Calculated properties

Crystal  Space group  Functional  Remark  Ratio of bulk to shear moduli (K/G)  Longitudinal wave velocity [km s⁻¹]  Transverse sound velocity [km s⁻¹]  Mean sound velocity v_m [km s⁻¹]  θ_D [K]  Amorphous limit of the lattice thermal conductivity [W/m·K]
Sn4SbAs2  I-42m, No. 121  r2SCAN+rVV10  metallic, and in good metals electrons carry most of the heat  5.61  2.85  1.08  1.23  118  0.29
ZnRh2Ca2  Immm, No. 71  r2SCAN  metallic, and in good metals electrons carry most of the heat  2.68  4.58  2.29  2.56  281  0.69
CoP2 (cobalt diphosphide)  P21/c, No. 14  r2SCAN  -  1.27  8.33  5.16  5.69  722  1.9
AlIrTh  P-62m, No. 189  r2SCAN  metallic, and in good metals electrons carry most of the heat  2.70  4.13  2.06  2.31  250  0.61
LuO2H2Br  P21/m, No. 11  r2SCAN+rVV10  -  1.70  3.95  2.27  2.52  327  0.90
IrRuTiMg  F-43m, No. 216  r2SCAN  metallic, and in good metals electrons carry most of the heat  2.17  5.53  2.96  3.30  403  1.1
InIrCoHf  F-43m, No. 216  r2SCAN  metallic, and in good metals electrons carry most of the heat  2.29  4.56  2.40  2.68  315  0.81
Nb9Te8  P1  r2SCAN  metallic, and in good metals electrons carry most of the heat  1.60  3.49  2.04  2.26  232  0.50
Ni3Ga  P63/mmc  r2SCAN  metallic, and in good metals electrons carry most of the heat  2.42  5.82  3.01  3.36  449  1.3
SrHfGeO5  C2/c  r2SCAN  -  2.27  5.34  2.82  3.15  389  1.1
C10H8ClMnN3O2  P-1, No. 2  r2SCAN+rVV10  -  2.41  3.14  1.63  1.82  246  0.73
Ga2Rh7Sr3  R-3m, No. 166  r2SCAN  metallic, and in good metals electrons carry most of the heat  2.30  4.81  2.52  2.82  319  0.79
K2NaLuF6  Fm-3m  r2SCAN  -  1.81  4.37  2.46  2.74  323  0.81
ZnRhMn  Cm, No. 8  r2SCAN  metallic, and in good metals electrons carry most of the heat  2.27  5.13  2.70  3.02  376  1.0
SnPd4La2Ge3  P-4m2, No. 115  r2SCAN  metallic, and in good metals electrons carry most of the heat  3.26  4.30  2.01  2.26  247  0.62
Sn3PtPd2Y3  P-62m, No. 189  r2SCAN  metallic, and in good metals electrons carry most of the heat  2.03  4.51  2.46  2.74  293  0.67